DFT-r2SCAN predicts that As2CaMn2 (space group #164) has a site magnetic moment (max.) of 4.05 μB, a saturation magnetic polarisation Js of 0.00 T and an energy by which FM order is favored over the best competing order of -329 meV per magnetic atom.
DFT-r2SCAN gives Fe6MnSi (space group #65) a site magnetic moment (max.) of 3.74 μB, a saturation magnetic polarisation Js of 1.24 T, an unsigned degree of spin polarisation at EF of 40 % and an energy by which FM order is favored over the best competing order of -19 meV per magnetic atom.
r2SCANh predicts that Ba7Nb16NiO48 (space group #1) has a site magnetic moment (max.) of 1.62 μB and a saturation magnetic polarisation Js of 0.02 T.
r2SCAN+U predicts that Ca6KO17V4 (space group #12) (remark: the magnetic order is undecided) has a site magnetic moment (max.) of 0.94 μB, a saturation magnetic polarisation Js of 0.03 T and an energy by which FM order is favored over the best competing order of 0.0 meV per magnetic atom.